Simulation summary

| Formula | Space group | Case | Functional | Remark | Surface formation energy [J m⁻²] |
|---|---|---|---|---|---|
| LiSbSe₂ | Cm | (010) surface plane | r2SCAN meta-GGA | - | 0.18 |
| beta-MgMoO4 | C2/m | (110) surface | r2SCAN meta-GGA | - | 0.32 |
| Ni₃Pd₁₁Sb₂ | C2/m | (201̄) surface plane | r2SCAN meta-GGA | - | 1.58 |
| WFe₂ Laves phase | - | (101̄0) surface plane | r2SCAN meta-GGA | - | 2.95 |
| MgPdW₂O₈ | P4₂/mmc | (201) surface plane | r2SCAN meta-GGA | perhaps lowered by a distortion | 0.56 |
| Cd₂PbAs₂ | P3̄m1 | (011̄2) surface plane | r2SCAN+rVV10 | - | 0.61 |
| CuV8O20 | P2/m | (20-1) surface | r2SCAN meta-GGA | - | 0.35 |
| Tc₂SBr₂Cl₄ | C2/m | (401̄) surface plane | r2SCAN+rVV10 | - | 0.17 |
| V8WGe | P2/m | (112) surface | r2SCAN meta-GGA | - | 2.63 |
| Sc3Zr2Co4Pd6Al5 | I-4m2 | (114) surface | r2SCAN meta-GGA | - | 1.97 |
| PtBe | P2₁3 | (321) surface plane | r2SCAN meta-GGA | - | 1.92 |
| Ti₁₂Mn₁₂C₅ | F4̄3m | (331) surface plane | r2SCAN meta-GGA | - | 2.38 |
| SrBeSi | P6₃/mmc | (101̄3) surface plane | r2SCAN meta-GGA | - | 1.07 |
| TiMnCo4Ge2 | P4/mmm | (112) surface | r2SCAN meta-GGA | - | 2.11 |
| Cs₄Bi₃O₂F₁₅ | Pmm2 | (110) surface plane | r2SCAN meta-GGA | - | 0.05 |
| TlAgMoS₄ | I4̄ | (310) surface plane | r2SCAN+rVV10 | perhaps lowered by a distortion | 0.26 |
| Li₃YCo₂Zr₂N₆ | Cm | (001) surface plane | r2SCAN meta-GGA | - | 1.01 |
| Co2AlGe | P-6m2 | (20-21) surface | r2SCAN meta-GGA | - | 1.38 |
| MnRu | Pm-3m | (211) surface | r2SCAN meta-GGA | - | 2.66 |
| Ba₃Mn₂As₂Te₂ | R3̄m | (101̄4) surface plane | r2SCAN+rVV10 | may be polar | 0.63 |
| LaYCo₂Ru₂ | P4̄m2 | (110) surface plane | DFT (PBEsol) | - | 1.71 |
| V₃CoNi₂Si₃ | P2₁/c | (010) surface plane | r2SCAN meta-GGA | - | 2.69 |
| InSn3Sb | Imma | (100) surface | r2SCAN+rVV10 | - | 0.60 |
| AlW₃N₅ | Pmn2₁ | (031) surface plane | r2SCAN meta-GGA | - | 2.50 |